Calculated properties

HfO2(-111) (monoclinic phase, bare surface), reaction Hf(OiPr)* + iPrOH(g) → Hf(OiPr)2* + H* (on O) at a top Hf atom (originally bonded to 6 O), 1.31 nm² surface cell / RPBE//r2SCAN+rVV10 (remark: not checked against measurements) / reaction energy of the ligand's uptake: -0.25 eV